Q: What does HSE06 give for F on C's site next to vanadium (V, which isn't a vacancy) on Si's site in 4H-SiC (P63mc) (4H polytype, charge +1, spin 3/2, on the hexagonal site of C and the quasi-cubic site of Si, about C1 symmetry, nucleus: V with 3 C at 2.00 to 2.04 Å and 1 F at 2.05 Å, part of the defect and with the most spin) (remark: not checked against measurements; this charge is never the stable one; a state with opposed spins is lower; the ground state is unsure; the sign means little, as η is near 1)?
A: The eQV_zz/h (⁵¹V) is -5.82 MHz and the EFG asymmetry parameter η is 0.92.

Q: What does r2SCAN on HSE06 geometries give for vanadium replacing yttrium in cubic yttrium oxide (Ia-3) (charge -1, spin 3/2, on the Y site with 6 O at a mean 2.28 Å, about S6 symmetry, nucleus: V with 6 O at 2.27 Å, part of the defect and with the most spin) (remark: not checked against measurements)?
A: The eQV_zz/h (⁵¹V) is -1.24 MHz.